BaSbH (space group P1), Ge substituting for Sb (7-fold site), 1 in 12
functional: AM05
remark: doubtful
total magnetization of the cell: 0.469 Bohr magnetons
maximum local spin moment: 0.185 Bohr magnetons

O5SrV2 (space group P21/m), Y replacing Sr (Y_Sr), sublattice concentration 1/4
functional: r2SCAN
remark: doubtful
total magnetization of the cell: 0.002 Bohr magnetons
maximum local spin moment: 0.964 Bohr magnetons

AgCu4F8 (space group C2/m), neutral F vacancy (site 1 of 3), 26-atom cell
functional: PBEsol
total magnetization of the cell: 4.999 Bohr magnetons
maximum local spin moment: 0.650 Bohr magnetons

Co2Cu5Pt (space group Cmmm), Ru replacing Co (RuCo) (next to 2 Co and 10 Cu), sublattice concentration 1/8
functional: r2SCAN
remark: doubtful
total magnetization of the cell: 15.58 Bohr magnetons

chalcopyrite GeP2Zn, Nb replacing Ge (NbGe), sublattice concentration 1/8
functional: AM05
total magnetization of the cell: 0.995 Bohr magnetons
maximum local spin moment: 0.627 Bohr magnetons

GdPS (space group Pnma), Se replacing S (SeS) (site 2 of 2), sublattice concentration 1/16
functional: PBEsol
total magnetization of the cell: 112 Bohr magnetons
maximum local spin moment: 6.949 Bohr magnetons

BaCN2 (space group R-3c), B substituting for C, 1 in 12
functional: PBEsol
total magnetization of the cell: 1 Bohr magnetons
maximum local spin moment: 0.208 Bohr magnetons

Fr2TlTaO4 (space group Imm2), neutral Ta vacancy, 32-atom cell
functional: optB88-vdW
remark: doubtful: the moment doesn't fit the electron count, so bands are partly filled on this k-mesh
total magnetization of the cell: 3.409 Bohr magnetons
maximum local spin moment: 0.660 Bohr magnetons

layered perovskite F4K2Zn, S replacing F (SF) (6-fold site), sublattice concentration 1/20
functional: r2SCAN+D3(BJ)-ATM
total magnetization of the cell: 1 Bohr magnetons
maximum local spin moment: 0.596 Bohr magnetons

corundum-type In2O3 (space group R-3c), P replacing O (PO), sublattice concentration 1/18
functional: r2SCAN
total magnetization of the cell: 1 Bohr magnetons
maximum local spin moment: 0.525 Bohr magnetons

Al4GeO10Ti (space group Amm2), Si replacing Al (SiAl) (site 2 of 2), 12.5% Si doping
functional: r2SCAN
total magnetization of the cell: 1 Bohr magnetons
maximum local spin moment: 0.524 Bohr magnetons

ordered AlP0.25As0.75 (space group Pm), neutral As vacancy (VAs) (site 3 of 3), 32-atom host supercell
functional: PBEsol
total magnetization of the cell: 0.999 Bohr magnetons
maximum local spin moment: 0.060 Bohr magnetons

FeLiO6Sn2 (space group C2/c), Cd replacing Fe (CdFe), sublattice concentration 1/4
functional: vdW-DF-cx
remark: not the ground state
total magnetization of the cell: 14 Bohr magnetons
maximum local spin moment: 3.917 Bohr magnetons

BiCsGaH (space group P3m1), neutral H interstitial (H_i), 36-atom host supercell
functional: HSE06
remark: doubtful
total magnetization of the cell: 0.500 Bohr magnetons
maximum local spin moment: 0.098 Bohr magnetons

N4Si2Sn (space group Pm), Ga replacing Si (GaSi) (site 3 of 4), sublattice concentration 1/8
functional: r2SCAN
total magnetization of the cell: 1 Bohr magnetons
maximum local spin moment: 0.114 Bohr magnetons

Nb2O8TiZn (space group P2), In replacing Zn (InZn), sublattice concentration 1/4
functional: r2SCAN+D3(BJ)-ATM
total magnetization of the cell: 1 Bohr magnetons
maximum local spin moment: 0.146 Bohr magnetons

CI2Y2 (space group P-3m1), neutral Y vacancy (VY), 45-atom host supercell
functional: PBEsol+SOC
remark: doubtful: the moment doesn't fit the electron count, so bands are partly filled on this k-mesh
total magnetization of the cell: 2.146 Bohr magnetons
maximum local spin moment: 0.253 Bohr magnetons
maximum absolute site-resolved orbital moment m_orb: 0.007 Bohr magnetons

Cs3MnO3 (space group P1), neutral Cs vacancy (5-fold site), 28-atom cell
functional: PBEsol
total magnetization of the cell: 1 Bohr magnetons
maximum local spin moment: 2.923 Bohr magnetons

antiperovskite OSnSr3 (space group Pm-3m), S replacing Sn (SSn), sublattice concentration 1/8
functional: TM
total magnetization of the cell: 0.001 Bohr magnetons
maximum local spin moment: 0.000 Bohr magnetons

CaC2-III (space group C2/m), B substituting for C (5-fold site), 1 in 16
functional: r2SCAN
total magnetization of the cell: 1 Bohr magnetons
maximum local spin moment: 0.181 Bohr magnetons

wolframite-type MgO4W (space group P2/c), Zn replacing W (ZnW), sublattice concentration 1/4
functional: r2SCAN+D3(BJ)
total magnetization of the cell: 4 Bohr magnetons
maximum local spin moment: 0.929 Bohr magnetons

Ir2HgO6 (space group P-31m), neutral Ir interstitial, 27-atom cell
functional: r2SCAN
remark: doubtful: two programs disagree under PBEsol
total magnetization of the cell: 2.315 Bohr magnetons

Ni2PdPt (space group P4/mmm), neutral Pd vacancy (VPd), 32-atom host supercell
functional: r2SCAN
remark: doubtful
total magnetization of the cell: 18.79 Bohr magnetons

Ba2GeO6Zr (space group Fm-3m), neutral Cu interstitial (Cu_i), 40-atom host supercell
functional: PBEsol
remark: doubtful
total magnetization of the cell: 0.248 Bohr magnetons
maximum local spin moment: 0.027 Bohr magnetons

AuBr3Cs4 (space group Cmmm), Te replacing Br (TeBr) (site 1 of 2), sublattice concentration 1/12
functional: r2SCAN+D3(BJ)-ATM
total magnetization of the cell: 1 Bohr magnetons
maximum local spin moment: 0.796 Bohr magnetons

Al5Ca4NiO13 (space group P-42c), mid pair
functional: PBEsol
total magnetization of the cell: 6 Bohr magnetons
maximum local spin moment: 1.829 Bohr magnetons

S2Zr (space group P63mc), Sb replacing Zr (SbZr), sublattice concentration 1/8
functional: PBEsol
remark: doubtful: the moment doesn't fit the electron count, so bands are partly filled on this k-mesh
total magnetization of the cell: 0.554 Bohr magnetons
maximum local spin moment: 0.081 Bohr magnetons

LuHCl, O substituting for H in a sheet, 1 in 8
functional: HSE06
remark: doubtful
total magnetization of the cell: 0.500 Bohr magnetons
maximum local spin moment: 0.031 Bohr magnetons

Cs3I5Mn (space group I4/mcm), neutral Cs vacancy (VCs) (11-fold site), 36-atom host supercell
functional: r2SCAN
total magnetization of the cell: 19 Bohr magnetons
maximum local spin moment: 4.484 Bohr magnetons

F6NiRh (space group R-3), O replacing F (OF), 4.17% O doping
functional: optB88-vdW
remark: doubtful: a missing or small moment may come from starting with too little spin, or none
total magnetization of the cell: 10.98 Bohr magnetons

Cs2InCrI6 (space group Fm-3m), neutral In vacancy, 40-atom cell
functional: mBEEF
remark: not the ground state; doubtful: the moment doesn't fit the electron count, so bands are partly filled on this k-mesh
total magnetization of the cell: 12.25 Bohr magnetons
maximum local spin moment: 3.363 Bohr magnetons

thortveitite-type Ge2O7Sc2, Er replacing Sc (ErSc), sublattice concentration 1/6
functional: r2SCAN
total magnetization of the cell: 3 Bohr magnetons
maximum local spin moment: 2.927 Bohr magnetons